Computed values

When the reaction Ru(acac)2(CO)2 → Ru(acac)2(CO)* + CO* (Ru(acac)2(CO)2 = bis(acetylacetonato)dicarbonylruthenium) at a full inhibitor layer of (dimethylamino)trimethylsilane (bound by SiMe3(NMe2) → SiC5H14N* + ½ H2; 1.9 per nm²) on bare (0001) face of ruthenium (slab cell with a surface area of 1.57 nm²) is calculated with optB88-vdW//r2SCAN+rVV10 (remark: not checked against measurements; a lower path may exist; the inhibitors move aside, over an unknown barrier; the top may be a constrained point on the way into the layer), the apparent activation energy relative to the separated reactants is -0.40 eV and the TS energy on the inhibited surface relative to that on the uninhibited surface, each at its best site is 2.47 eV.
We ran ωB97M-V//ωB97X-D3(BJ) on the gas-phase dissociation Ti(tBu)Cl3⁻ → TiCl3 + tBu⁻ (remark: not checked against measurements) and found that its dissociation energy (T = 0 K) is 4.36 eV.
We ran r2SCAN+rVV10 on a gain peak (mostly the C-O stretch of CO bonded to Mo; the 3rd highest in wavenumber of 4 such) in the infrared difference spectrum (after less before, reacting groups only, field normal to the surface, 20 cm-1 line width) of the step Mo(CO)6 → Mo(CO)5* + CO on hydroxylated (101) face of α-cristobalite SiO2 with 4.9 OH nm⁻² present as single silanols (A_cell = 1.6 nm²) (remark: not checked against measurements; the product may have lower forms) and found that its IR band strength gained per cell, quoted for a single line with the same peak height is 420 km/mol.
We ran LAK on r2SCAN geometries on an O atom (bonded to 1 In, 1 Ga and 1 Zn; 3.39 Å from the defect) at interstitial H (charge -1; as H on metal; nearest metals Ga at 1.6 Å, Zn at 1.8 Å, Zn at 2.9 Å, Ga at 3.1 Å and Zn at 3.5 Å) in amorphous InGaZnO4 (remark: such values missed their lab check; a learned potential made the glass; usually not the lowest form at this charge; includes a lasting rearrangement of the glass) and found that its nuclear quadrupole coupling constant C_Q of ¹⁷O is 5.47 MHz.
When the ligand transfer Cl* + HCOOH → HCOO* + HCl, which hands HCOO to a top Cu atom (originally bonded to 4 Cl) on CuCl2 surface with (001) orientation (A = 1.67 nm² per surface cell) is calculated with r2SCAN+rVV10 (remark: a lower magnetic state may exist; the saddle may be that of another motion), the ΔE_ZPE for the barrier measured from the adsorbed state is -0.11 eV and the ZPE correction to the transition-state energy (vs. separated reactants) is -0.09 eV.
We ran RPBE ΔSCF on r2SCAN+rVV10 geometries on a surface Ru atom (bonded to 6 Al and 4 Ru, and to P of the adsorbate; 0.1 Å above the adsorbate-free surface's top heavy atom) beside intact adsorbed PCl3 on clean RuAl(110) surface (adsorbate coverage of 1.00 per nm²) (remark: its lab check passed, but had no case like this; at best metastable, as a reacted form is lower) and found that its Ru 3d5/2 binding energy shift relative to the substrate peak is 0.41 eV.
When self-trapped holes (a peroxide at charge +2) in amorphous In2O3 (on atoms within a few Å of an O site at the top of the valence band, originally bonded to In at 2.09 Å, In at 2.15 Å, In at 2.25 Å) is calculated with HSE06 (remark: a learned potential made the glass; not checked against measurements, and a related check on crystals missed; a single hole may be bound too weakly; one site in one model; includes a lasting rearrangement of the glass), the effective correlation energy U_eff is -0.66 eV.
We ran r2SCAN+rVV10//rev-vdW-DF2 on the ring species CH2CH2CH2CH2CH2 adsorbed on hexagonal-phase MoSi2(10-11) with Si as the outermost layer (remark: the same calculation in rev-vdW-DF2 missed its lab check on binding energies) and found that its harmonic Gibbs free energy of adsorption at 10 Pa and 200 °C is 0.72 eV, its harmonic Gibbs free energy of adsorption at 10 Pa and 300 °C is 0.95 eV and its harmonic Gibbs free energy of adsorption at 10 Pa and 400 °C is 1.18 eV.
When the gas-phase H-loss channel [Ga(O)H]⁺ → [GaO]⁺ + H is calculated with ωB97M-V//ωB97X-D3(BJ) (remark: not checked against measurements; unsure, as CCSD(T) disagrees), the dissociation energy (T = 0 K) is 3.01 eV.
We ran r2SCAN on an O atom (bonded to 2 In and 1 Ga; 3.08 Å from the defect) at an O vacancy holding one H (charge +1; as H on metal; the missing O was bonded to 4 In; nearest metals In at 2.0 Å, In at 2.4 Å, In at 2.5 Å, In at 2.6 Å and In at 3.2 Å) in amorphous indium-gallium oxide (3:1 In:Ga) (remark: not checked against measurements; a learned potential made the glass; without the cell's charged background, about 0.2 eV higher per unit of positive charge; with the core hole its sign may differ) and found that its initial-state oxygen 1s core-electron binding energy minus its mean value in the film without defects is -0.39 eV and its initial-state O 1s core-level shift (CLS) from the same atom's binding energy in the pristine structure is 0.07 eV.
We ran transition-state theory on ωB97M(2)//PBE0-D3(BJ) on the gas-phase reaction Mo(OiPr)6 → MoH(OiPr)5 + Me2CO (remark: not checked against measurements) and found that its log10 of the high-pressure-limit rate constant in s⁻¹ at 200 °C is -7.3, its log10 of the high-pressure-limit rate constant in s⁻¹ at 300 °C is -3.7 and its log10 of the high-pressure-limit rate constant in s⁻¹ at 400 °C is -1.2.
When ferroelectric orthorhombic (Pca2_1) Hf0.5Zr0.5O2(111) sandwiched between short-circuited Rh(111) electrodes (6 cation planes thick, ordered alloy, fcc Rh strained to fit the film, abrupt single-domain model, polarization counted from cubic fluorite, polarized from bottom to top, with one O vacancy just above cation plane 1 from the bottom (by its place in the cubic fluorite), on a site that is fourfold in the bulk, one per 45 Å², neutral cell) is calculated with PBEsol on r2SCAN+rVV10 geometries (remark: not checked against measurements), the formation energy of a vacancy with respect to O2 at 0 K, without correction is 3.84 eV.